DFT results

formula  symmetry  case  method  result
Hf3Cu2Ge3  Cmcm  -  r2SCAN  ΔE_f -0.6 eV per atom
MgPdZn2  I4/mmm  -  r2SCAN  mass density 7.35 g/cc; E_hull (compound itself excluded from the hull) 19 meV/atom; atomization energy per atom 2.62 eV per atom; electronic density of states at the Fermi level N(E_F) 0.20 per eV per atom
Tm6ReO12  R-3  -  r2SCAN  ΔE_f -3.6 eV per atom
La5B2N6  C2/m  -  r2SCAN  ΔE_f -1.5 eV per atom
Pd2S3  Pmmn  -  r2SCAN+rVV10  elongation of the equilibrium morphology 1.36; Wulff shape flatness 5.52; Wulff area fraction of the main facet family 76 %; mean specific surface energy of the Wulff polyhedron 0.32 J m-2; 5 nm particle formation energy -0.217 eV per atom
NaSr2Si3O8(OH)  P-1  -  r2SCAN  net spin moment 0.0 Bohr magnetons per atom
Hf2CuAs  P2_1/m  -  r2SCAN  incompressibility 153 GPa
A15 Nb3Ir  -  (210) face  r2SCAN  surface energy 2.8 J m-2
MgBeSi2P4  I-4  -  an optimally tuned hybrid (PBE-based)  calculated energy difference ΔE_g between the smallest direct and fundamental band gaps using the optimally tuned (OT) hybrid 0.00 eV; tuned short-range Fock exchange fraction α 24.5 %; Wannier spread Ω of the orbital used for tuning 2.75 Å²
Cr4SiS8  F-43m  -  HSE06  calculated band-gap energy 1.8 eV
AuAl16Ti7O40  Fmm2  -  HSE06  calculated band-gap energy 1.9 eV
TiCuAl  Amm2  (213) surface  r2SCAN  surface energy 1.9 J m-2
LiMgN  Pnma  -  r2SCAN+rVV10  ΔE_f -0.8 eV per atom
RuPt2  Immm  -  r2SCAN  volume per atom 15 Å³/atom
Mg4TiN4  Cmcm  -  r2SCAN  incompressibility 138 GPa
SbSiTe3  R-3  -  G₀W₀@r2SCAN (with r2SCAN's spin-orbit coupling added)  calculated smallest direct gap from G0W0 with spin-orbit coupling 0.61 eV; lowest direct bandgap relative to the fundamental bandgap (one-shot GW with spin-orbit interaction) 0.00 eV